Simulation summary

Formula & Space group & Theory & Result \\
\hline
SrPt6Al12 & R-3m & r2SCAN meta-GGA & electric field gradient V$_{zz}$ at Pt -7.65 ×10²¹ V/m²; asymmetry parameter of the electric field gradient at Pt 0.20 \\
Au1 Nb1 Ta3 & P-1 & r2SCAN meta-GGA & electric field gradient V$_{zz}$ at Au -9.39 ×10²¹ V/m²; asymmetry parameter of the electric field gradient at Au 0.36 \\
Au1 Ir1 Te2 & R-3m & r2SCAN+rVV10 & electric field gradient V$_{zz}$ at Au -44.5 ×10²¹ V/m²; asymmetry parameter of the electric field gradient at Au 0.00; magnitude of e²qQ/h at the Au site 588 MHz; highest zero-field quadrupole resonance frequency of the Au nuclei 294 MHz; electric field gradient V$_{zz}$ at Ir 16.3 ×10²¹ V/m²; asymmetry parameter of the electric field gradient at Ir 0.00 \\
Ce1 Hg3 & P6$_3$/mmc & r2SCAN meta-GGA & electric field gradient V$_{zz}$ at Hg -13.2 ×10²¹ V/m²; asymmetry parameter of the electric field gradient at Hg 0.95; magnitude of e²qQ/h at the Hg site 124 MHz; highest zero-field quadrupole resonance frequency of the Hg nuclei 70.6 MHz \\
HgGe4I8 & C2/m & r2SCAN+rVV10 & electric field gradient V$_{zz}$ at Hg -3.56 ×10²¹ V/m²; asymmetry parameter of the electric field gradient at Hg 0.19; magnitude of e²qQ/h at the Hg site 33.3 MHz; highest zero-field quadrupole resonance frequency of the Hg nuclei 16.7 MHz \\
Au1 Ba1 Na1 S4 Sn1 & I-4 & r2SCAN+rVV10 & electric field gradient V$_{zz}$ at Au 31.1 ×10²¹ V/m²; asymmetry parameter of the electric field gradient at Au 0.00; magnitude of e²qQ/h at the Au site 411 MHz; highest zero-field quadrupole resonance frequency of the Au nuclei 206 MHz \\
Au1 Ce1 Fr1 Te3 & Cmcm & r2SCAN+rVV10 & electric field gradient V$_{zz}$ at Au -5.05 ×10²¹ V/m²; asymmetry parameter of the electric field gradient at Au 0.18; magnitude of e²qQ/h at the Au site 66.8 MHz; highest zero-field quadrupole resonance frequency of the Au nuclei 33.6 MHz \\
Al3 Cu1 Hf3 Ir1 Rh1 & P-6 & r2SCAN meta-GGA & electric field gradient V$_{zz}$ at Ir 41.4 ×10²¹ V/m²; asymmetry parameter of the electric field gradient at Ir 0.00; magnitude of e²qQ/h at the Ir site 817 MHz; highest zero-field quadrupole resonance frequency of the Ir nuclei 409 MHz \\
K2IrCl5·H2O & Pnma, No. 62 & r2SCAN meta-GGA & electric field gradient V$_{zz}$ at Ir -2.84 ×10²¹ V/m²; asymmetry parameter of the electric field gradient at Ir 0.94 \\
Ba7Pd4Au & Cm & r2SCAN meta-GGA & electric field gradient V$_{zz}$ at Au 8.37 ×10²¹ V/m²; asymmetry parameter of the electric field gradient at Au 0.45; magnitude of e²qQ/h at the Au site 111 MHz; highest zero-field quadrupole resonance frequency of the Au nuclei 57.1 MHz \\
BaHgF4 & C2/c & r2SCAN meta-GGA & electric field gradient V$_{zz}$ at Hg -30.9 ×10²¹ V/m²; asymmetry parameter of the electric field gradient at Hg 0.90 \\
Mo1 Pt2 Zn1 & P4/mmm & r2SCAN meta-GGA & electric field gradient V$_{zz}$ at Mo -1.36 ×10²¹ V/m²; magnitude of e²qQ/h at the Mo site 0.725 MHz; highest zero-field quadrupole resonance frequency of the Mo nuclei 0.218 MHz; electric field gradient V$_{zz}$ at Pt 6.89 ×10²¹ V/m²; asymmetry parameter of the electric field gradient at Pt 0.00 \\
Al4 Ir1 La2 Pd3 & P-4m2 & r2SCAN meta-GGA & electric field gradient V$_{zz}$ at Ir 7.03 ×10²¹ V/m²; asymmetry parameter of the electric field gradient at Ir 0.00 \\
Au1 Pt2 Zr2 & P4/mbm & r2SCAN meta-GGA & electric field gradient V$_{zz}$ at Pt 25.6 ×10²¹ V/m²; asymmetry parameter of the electric field gradient at Pt 0.12 \\
Ir1 Ni1 Pt1 Ru1 & P4mm & r2SCAN meta-GGA & electric field gradient V$_{zz}$ at Pt 7.20 ×10²¹ V/m²; asymmetry parameter of the electric field gradient at Pt 0.00 \\
Au2 Pt1 Sc1 & P4mm & r2SCAN meta-GGA & electric field gradient V$_{zz}$ at Pt -14.7 ×10²¹ V/m²; asymmetry parameter of the electric field gradient at Pt 0.00 \\